Computed values

compound & case & method & remark & result \\
\hline
MoO2Br2 adsorbed on Mo(321) with an B precoverage of 16.2 nm⁻² & surface cell area 1.11 nm² & r2SCAN+rVV10//rev-vdW-DF2 & the same calculation in rev-vdW-DF2 missed its lab check on clean surfaces; it may split as it lands; the search may have missed a lower arrangement of the layer & adsorption energy (negative if bound) -3.66 eV \\
Ru(CH3)Cp(CO)2 adsorbed on Ru(0001) precovered with 10.1 O per nm² & surface cell area 1.59 nm² & r2SCAN+rVV10//rev-vdW-DF2 & the same calculation in rev-vdW-DF2 missed its lab check on clean surfaces & adsorption energy (negative if bound) -1.83 eV \\
Co(acac)2 adsorbed on Si-terminated CoSi2(111) precovered with 5.4 Cl per nm² & 1.49 nm² cell, acac: acetylacetonate & RPBE//rev-vdW-DF2 & the same calculation in rev-vdW-DF2 missed its lab check on clean surfaces & adsorption energy (negative if bound) 0.06 eV \\
SiH3CH3 adsorbed on Si-terminated Mo3Si(110) with 17.7 × 10¹⁴ atoms/cm² of predeposited Si & surface cell area 1.35 nm² & rev-vdW-DF2 & this method missed its lab check on clean surfaces; the search may have missed a lower arrangement of the layer & adsorption energy (negative if bound) -0.43 eV \\
SiH2(NEt2)2 adsorbed on bare Pd(111) & molecular adsorption, coverage 0.61 nm⁻² & vdW-DF2 & the same calculation in r2SCAN+rVV10 missed its lab check; at best metastable, as a reacted form is lower in r2SCAN+rVV10 & adsorption energy (negative if bound) -1.00 eV \\
IrO2* on Ir(100) & - & r2SCAN+rVV10//rev-vdW-DF2 & the same calculation in rev-vdW-DF2 missed its lab check & adsorption energy (negative if bound) -5.47 eV; formation energy (against Ir(s), H2O(g) and H2(g)) 1.39 eV \\
NO on an isolated monolayer of WS2 & molecular adsorption, coverage 0.72 nm⁻² & rev-vdW-DF2//r2SCAN+rVV10 & not checked against measurements & adsorption energy (negative if bound) -0.13 eV \\
Ni(PF3)4 on the Al-terminated (100) surface of NiAl & - & r2SCAN+rVV10//rev-vdW-DF2 & the same calculation in rev-vdW-DF2 missed its lab check; some starts fell apart, so it may be short-lived & adsorption energy (negative if bound) -0.49 eV; formation energy (against Ni(s), HF(g), PH3(g) and H2(g)) -8.71 eV \\